First-principles data

When ThRh4Zn3 (R-3m) is calculated with DFT-r2SCAN, the net magnetic moment μ is 0.00 μ_B/atom.
We ran rev-vdW-DF2 on Mg2Ga2TeS4 (P-3m1) and found that its net magnetic moment μ is 0.00 μ_B/atom.
We ran DFT-r2SCAN on Hf2GeSb3 (P-4m2) and found that its net magnetic moment μ is 0.00 μ_B/atom.
When Au (Pm-3n) is calculated with DFT-r2SCAN, the net magnetic moment μ is 0.00 μ_B/atom.
We ran r2SCAN+rVV10 on cubic AlN (F-43m) and found that its net magnetic moment μ is 0.00 μ_B/atom.
We ran DFT-r2SCAN on BaSiTeO6 (P312) and found that its net magnetic moment μ is 0.00 μ_B/atom.
When LaNiZn11 (C2/m) is calculated with DFT-r2SCAN, the net magnetic moment μ is 0.00 μ_B/atom.
We ran DFT-HSE06 on MgZn3Te4 (I-42m) and found that its net magnetic moment μ is 0.00 μ_B/atom.
We ran DFT-HSE06 on Sr2GeO4 (Pna21) and found that its net magnetic moment μ is 0.00 μ_B/atom.
When Mg4Ir7As6 (Im-3m) is calculated with DFT-r2SCAN, the net magnetic moment μ is 0.00 μ_B/atom.
We ran DFT-r2SCAN on SrTi2O5 (C2) and found that its net magnetic moment μ is 0.00 μ_B/atom.
When Mo2O3 (R-3c) is calculated with DFT-HSE06, the net magnetic moment μ is 0.00 μ_B/atom.
When SrRh3As2 (Imma) is calculated with DFT-r2SCAN, the net magnetic moment μ is 0.00 μ_B/atom.
We ran DFT-r2SCAN on Ag2MgGeS4 (I-4) and found that its net magnetic moment μ is 0.00 μ_B/atom.
When Ca2ZnGe3 (P6/mmm) is calculated with DFT-r2SCAN, the net magnetic moment μ is 0.00 μ_B/atom.
When hcp Mg (P63/mmc) is calculated with DFT-r2SCAN, the net magnetic moment μ is 0.00 μ_B/atom.
When La2CdN (Cmcm) is calculated with DFT-r2SCAN, the net magnetic moment μ is 0.00 μ_B/atom.
We ran DFT-r2SCAN on Pu2C3-type Th2C3 and found that its net magnetic moment μ is 0.00 μ_B/atom.
We ran r2SCAN+rVV10 on La2CuSb4 (P-4m2) and found that its net magnetic moment μ is 0.00 μ_B/atom.
When Sc3Rh4Cu (P4/mmm) is calculated with DFT-r2SCAN, the net magnetic moment μ is 0.00 μ_B/atom.
When NaCdCl3 (Pnma) is calculated with r2SCAN+rVV10, the net magnetic moment μ is 0.00 μ_B/atom.
We ran DFT-PBEsol on YHf3N4 (Cmmm) and found that its net magnetic moment μ is 0.00 μ_B/atom.
We ran DFT-r2SCAN on SrCdBi2 (I4/mmm) and found that its net magnetic moment μ is 0.00 μ_B/atom.
We ran DFT-r2SCAN on Ba3O (Cmme) (remark: the magnetic order is undecided) and found that its net magnetic moment μ is 0.12 μ_B/atom.